Computed values

According to DD-r²SCANH with spin-orbit coupling, BaGa2Se4 (space group Cccm) has a calculated bandgap energy of 3.16 eV. According to HSE06 hybrid DFT, Gd8IrLu7O24 (space group No. 2) has a calculated bandgap energy of 4.07 eV. According to HSE06 hybrid DFT, HoAlO3 (space group Pnma) (remark: 4f levels left out) has a calculated bandgap energy of 7.65 eV. According to r2SCAN meta-GGA, NaGdCoWO6 (space group P21) has a calculated bandgap energy of 1.31 eV. At the HSE06 hybrid DFT level, BaCaGa4O8 (space group No. 44) shows a calculated bandgap energy of 4.93 eV. According to HSE06 hybrid DFT, Ca2O4Ru (space group No. 61) has a calculated bandgap energy of 2.02 eV. At the r2SCAN meta-GGA level, Ca3In3Ni2 (space group No. 189) shows a calculated bandgap energy of 0.00 eV. At the HSE06 hybrid DFT level, Tm6NpO12 (space group R-3) (remark: 4f levels left out) shows a calculated bandgap energy of 3.88 eV. At the HSE06 hybrid DFT level, Ge4S9 (space group No. 29) shows a calculated bandgap energy of 3.18 eV. At the HSE06 hybrid DFT level, Ca6O8Zr (space group No. 225) shows a calculated bandgap energy of 5.78 eV. At the GW (G0W0 from r²SCAN) level, HfMgN2 (space group No. 141) (start: r²SCAN) shows a calculated bandgap energy of 1.93 eV. At the r²SCANh level, AlO16Sn7 (space group No. 71) shows a calculated bandgap energy of 0.44 eV.